First-principles data

When an O atom (bonded to 1 In and 3 Zn at 1.93 to 2.11 Å) in non-crystalline In–Ga–Zn oxide with [In]:[Ga]:[Zn] = 1:1:2 (defect-free, melt-quenched sample 2) is calculated with HSE06 on r2SCAN geometries (remark: such values missed their lab check; a learned potential made the glass), the quadrupole coupling C_Q of ¹⁷O is 2.43 MHz. We ran r2SCAN on an O atom (bonded to 4 In; 3.32 Å from the defect) at interstitial H (charge +1; as a hydroxyl; nearest metals Ga at 2.4 Å, In at 2.6 Å, In at 2.6 Å, In at 2.9 Å and Ga at 3.2 Å) in amorphous In-Ga-Zn oxide (In:Ga:Zn = 4:1:1) (remark: such values missed their lab check; a learned potential made the glass) and found that its quadrupole coupling C_Q of ¹⁷O is -2.32 MHz and its field-gradient asymmetry η is 0.38. When an O atom (bonded to 2 Ga and 1 Zn at 1.83 to 1.90 Å) in non-crystalline In–Ga–Zn oxide with [In]:[Ga]:[Zn] = 1:4:1 (defect-free, melt-quenched sample 2) is calculated with r2SCAN (remark: such values missed their lab check; a learned potential made the glass), the quadrupole coupling C_Q of ¹⁷O is 4.80 MHz and the field-gradient asymmetry η is 0.34. We ran LAK on r2SCAN geometries on an O atom (bonded to 2 In and 1 Ga; 3.13 Å from the defect) at an O vacancy holding one H (charge -1; as H on metal; the missing O was bonded to 2 In and 1 Ga; nearest metals Ga at 1.5 Å, In at 1.8 Å, In at 2.3 Å, Zn at 3.1 Å and Zn at 3.2 Å) in amorphous InGaZnO4 quenched at 3 K/ps (remark: such values missed their lab check; a learned potential made the glass; it may ionize in a larger cell; metals trap two of the electrons, and in HSE06 such forms are almost never as stable as charge +1) and found that its quadrupole coupling C_Q of ¹⁷O is 4.28 MHz. When an O atom (bonded to 3 In and 1 Zn; 2.43 Å from the defect) at interstitial H (charge -1; as H on metal; nearest metals In at 1.8 Å, In at 2.0 Å, In at 2.8 Å, In at 3.0 Å and In at 3.4 Å) in non-crystalline In–Ga–Zn oxide with [In]:[Ga]:[Zn] = 3:1:2 is calculated with r2SCAN (remark: such values missed their lab check; a learned potential made the glass; usually not the lowest form at this charge; includes a lasting rearrangement of the glass), the quadrupole coupling C_Q of ¹⁷O is -1.31 MHz and the field-gradient asymmetry η is 0.06. When an O atom (bonded to 3 In; 3.04 Å from the defect) at interstitial H (charge -1; as a hydroxyl; nearest metals In at 2.6 Å, In at 2.7 Å, In at 3.0 Å, In at 3.2 Å and In at 3.2 Å) in a-In2O3 is calculated with LAK on r2SCAN geometries (remark: such values missed their lab check; a learned potential made the glass; it may ionize in a larger cell; metals trap two of the electrons, and in HSE06 such forms are almost never as stable as charge +1; includes a lasting rearrangement of the glass), the quadrupole coupling C_Q of ¹⁷O is 3.68 MHz. When an O atom (bonded to 2 In and 1 Zn; 3.11 Å from the defect) at an O vacancy holding one H (charge -1; as H on metal; the missing O was bonded to 1 In, 1 Ga and 2 Zn; nearest metals Zn at 2.0 Å, In at 2.1 Å, Zn at 2.3 Å, Ga at 2.4 Å and Zn at 2.9 Å) in non-crystalline In–Ga–Zn oxide with [In]:[Ga]:[Zn] = 5:1:6 is calculated with r2SCAN (remark: such values missed their lab check; a learned potential made the glass; it may ionize in a larger cell; metals trap two of the electrons, and in HSE06 such forms are almost never as stable as charge +1), the quadrupole coupling C_Q of ¹⁷O is 4.09 MHz and the field-gradient asymmetry η is 0.30. When an O atom (bonded to 1 In and 3 Zn; 3.20 Å from the defect) at an O vacancy (charge 0; the missing O was bonded to 2 In and 2 Zn; nearest metals Zn at 1.6 Å, Zn at 1.8 Å, In at 1.9 Å, In at 2.8 Å and Zn at 2.9 Å) in a-InZnO (In:Zn = 1:3) is calculated with HSE06 on r2SCAN geometries (remark: such values missed their lab check; a learned potential made the glass), the quadrupole coupling C_Q of ¹⁷O is -2.17 MHz. When an O atom (bonded to 2 In and 2 Zn; 3.52 Å from the defect) at an O vacancy (charge +2; the missing O was bonded to 1 In, 1 Ga and 2 Zn; nearest metals Zn at 1.9 Å, In at 2.4 Å, Zn at 2.8 Å, Ga at 2.8 Å and Ga at 3.6 Å) in non-crystalline In–Ga–Zn oxide with [In]:[Ga]:[Zn] = 2:1:1 is calculated with HSE06 on r2SCAN geometries (remark: such values missed their lab check; a learned potential made the glass; includes a lasting rearrangement of the glass), the quadrupole coupling C_Q of ¹⁷O is 1.71 MHz. We ran r2SCAN with semicore states on an O atom (bonded to 3 Ga and 1 Zn at 1.92 to 2.16 Å) in amorphous In-Ga-Zn oxide (In:Ga:Zn = 1:3:2) (defect-free, quenched sample 5) (remark: such values missed their lab check; a learned potential made the glass) and found that its quadrupole coupling C_Q of ¹⁷O is 2.91 MHz. When an O atom (bonded to 3 In and 1 Zn; 2.91 Å from the defect) at interstitial H (charge +1; as a hydroxyl; nearest metals Zn at 2.3 Å, Zn at 2.6 Å, Zn at 2.7 Å, In at 2.8 Å and In at 2.8 Å) in non-crystalline In–Ga–Zn oxide with [In]:[Ga]:[Zn] = 4:2:3 is calculated with r2SCAN (remark: such values missed their lab check; a learned potential made the glass), the quadrupole coupling C_Q of ¹⁷O is 1.68 MHz and the field-gradient asymmetry η is 0.53. We ran r2SCAN on an O atom (bonded to 3 In and 1 Ga at 1.88 to 2.40 Å) in non-crystalline In–Ga–Zn oxide with [In]:[Ga]:[Zn] = 2:2:1 (defect-free, melt-quenched sample 3) (remark: such values missed their lab check; a learned potential made the glass) and found that its quadrupole coupling C_Q of ¹⁷O is 2.67 MHz and its field-gradient asymmetry η is 0.40.